DFT results

orthorhombic LaLu₂Ga₂ (Fmmm, orthorhombic) / vdW-DF-C09 / density of states within about 0.4 eV of the Fermi level: 0.837 states/eV per atom
tetragonal YZnSn₂ (P4/nmm, tetragonal) / DFT (PBEsol) / lowest optical phonon at the zone centre (negative if imaginary): 56.74 cm⁻¹
NaBiTe2 (R3m) / r2SCAN meta-GGA / formation energy: -0.62 eV/atom
rhombohedral In₄Al₄NAs₇ (R3m, rhombohedral) / HISS / calculated band gap: 0.34 eV
tetragonal CaMg₂Cu₄ (I4/mmm, tetragonal) / PET-OMAD-S (machine-learned potential) (remark: without LO-TO splitting) / highest zone-center phonon: 407 cm-1
trigonal GaPbIO₆ (P312, trigonal), +1% (0001) biaxial strain, out-of-plane dimension fixed / MACE-MPA-0 (machine-learned potential) / energy relative to the unstrained cell: 2.377 meV/atom / mean in-plane stress, positive in tension: 2.562 GPa
tetragonal BeZnSn₂As₄ (I-4, tetragonal) / DFT (PBEsol) / elastic constant C13: 46.48 GPa / elastic constant C33: 100.6 GPa / elastic constant C44: 47.69 GPa / Poisson's ratio (Hill average): 0.256 / longitudinal speed of sound in a polycrystal: 4.582 km/s / transverse speed of sound in a polycrystal: 2.624 km/s
cubic TaCr₂ (Fd-3m, cubic), under uniaxial strain of +2% in the [111] direction / LAK / calculated band gap: 0.00 eV
HfSiO4 (I41/amd), -2% uniaxial strain along [110] / DFT (PBEsol) / energy relative to the unstrained cell: 2.165 meV/atom / uniaxial stress, positive in tension: -3.188 GPa
trigonal ordered Hg₀.₁₂₅Zn₀.₈₇₅Se (P3m1, trigonal) / Stillinger-Weber (force field) / lowest optical phonon at the zone centre (negative if imaginary): 23.72 cm⁻¹
Au3Cu2Ag (C2/m) / DFT (PBEsol) / mean distance from Ag to its 12 nearest neighbours: 2.800 Å
trigonal Y₃SeS₂ (P-3m1, trigonal) / DFT (PBEsol) / resistivity times mean free path, ρλ (in the basal plane): 12.36 10⁻¹⁶ Ω m² / resistivity times mean free path, ρλ (along c): 13.36 10⁻¹⁶ Ω m² / Poisson's ratio (Hill average): 0.303 / longitudinal speed of sound in a polycrystal: 5.393 km/s / transverse speed of sound in a polycrystal: 2.868 km/s / elastic Debye temperature: 344.6 K
trigonal Ga₂AlN₃ (P3m1, trigonal), under uniaxial strain of +3% in the [0001] direction / rVV10 / energy relative to the unstrained cell: 11.04 meV/atom / uniaxial stress, positive in tension: 10.22 GPa
orthorhombic Al₃NP₂ (Imm2, orthorhombic) / DFT (PBEsol) / shear modulus (Hill average): 57.46 GPa / Young's modulus (Hill average): 146.7 GPa / Poisson's ratio (Hill average): 0.277 / Vickers hardness (empirical estimate): 8.677 GPa / longitudinal speed of sound in a polycrystal: 8.395 km/s
ScRh3B2 (P6/mmm), +4.5% shear strain between [0001] and [1-100] / PET-OMAD-S (machine-learned potential) / lowest optical phonon at the zone centre (negative if imaginary): 35.22 cm⁻¹
rhombohedral KH₃N₃C₃O₃Cl (R3m, rhombohedral) / MACE-MPA-0 (machine-learned potential) / lowest optical phonon at the zone centre (negative if imaginary): 42.06 cm⁻¹
monoclinic Lu₃GaSiGe₃O₁₄ (C2/m, monoclinic) / r2SCAN meta-GGA / mean distance from Lu to its 2 nearest neighbours: 2.179 Å / mean distance from Ga to its 2 nearest neighbours: 1.846 Å
orthorhombic PdInSb (Fmmm, orthorhombic) / DFT (PBEsol) / density of states within about 0.2 eV of the Fermi level: 0.358 states/eV per atom / Drude plasma energy (mean over directions): 5.839 eV / resistivity times mean free path, ρλ (mean over directions): 12.72 10⁻¹⁶ Ω m²
tetragonal CaZnCu (P4/nmm, tetragonal) / AM05 / density of states within about 0.2 eV of the Fermi level: 0.485 states/eV per atom
rhombohedral InCu₃O₂ (R-3m, rhombohedral), at p = 15 GPa / BLYP / density of states within about 0.2 eV of the Fermi level: 0.136 states/eV per atom
hexagonal NaCuS (P6₃/mmc, hexagonal) / HSE06 hybrid DFT / lattice constant a: 3.940 Å / lattice constant c: 8.054 Å / density: 3.638 g/cm³ / mean distance to the nearest neighbour: 2.529 Å / mean distance from Na to its 12 nearest neighbours: 3.038 Å
rhombohedral CrPbS₂ (R-3m, rhombohedral) / DFT (PBEsol) / bulk modulus: 69 GPa
orthorhombic BaSr₃H₄N₄ (Imm2, orthorhombic) / r2SCAN meta-GGA / volume: 15.8 Å³/atom
rhombohedral MgBeZn₂S₄ (R3m, rhombohedral) / HSE06 hybrid DFT / calculated band gap: 3.94 eV